First-principles data

When the fcc Rh Σ5(001) twist GB with H solute (areal solute density 1.38 atoms/nm²) is calculated with RPBE (remark: the same calculation in r2SCAN missed its lab check), the E<sub>seg</sub> at the most stable site (reference: most stable site in bulk Rh, negative = bound) is -0.23 eV.